Compound & System & Theory & Remark & Vibrational frequency in the harmonic approximation [cm⁻¹] \\
\hline
alpha-cristobalite SiO₂ (101) surface carrying 4.9 × 10¹⁴ single silanols/cm² & band of the antisymmetric Mo-Cl stretch of Cl bonded to Mo (the lower in wavenumber of 2 such; one mode per cell) at the reacting site before the step O-MoCl4* + AlMe3 → O-MoMeCl3* + AlMe2Cl (earlier: MoCl5 binds at O-H and loses Cl as HCl), 1.6 nm² cell & r²SCAN+rVV10 & such values missed their lab check in r2SCAN+rVV10; less sure, as it couples to atoms that were held & 376 \\